DFT results

With rev-vdW-DF2//r²SCAN+rVV10, we obtain for MoCl5 adsorbed on a full inhibitor layer of butylphosphonic acid (bound by BuPO3H2 + OH* → PC4H10O3* + H2O; 0.7 per nm²) on methylated amorphous SiO2 with 2.8 × 10¹⁴ Si-CH3/cm² and 1.4 × 10¹⁴ OH/cm² (SiOCH model) (cell footprint 1.45 nm²) (remark: not checked against measurements; one patch of a glass that a learned potential made; the slab may have a lower form) an energy of molecular adsorption, with negative values meaning bound of -1.30 eV. With r²SCAN+rVV10, we obtain for Mo(CO)6 adsorbed on a full inhibitor layer of butyl(dimethylamino)dimethylsilane (bound by SiMe2(nBu)(NMe2) → SiC8H20N* + ½ H2; 2.0 per nm²), less one molecule per cell, on bare (110) face of tungsten (cell footprint 1.48 nm²) (remark: not checked against measurements; its electronic state is in doubt) an energy of molecular adsorption, with negative values meaning bound of -0.60 eV.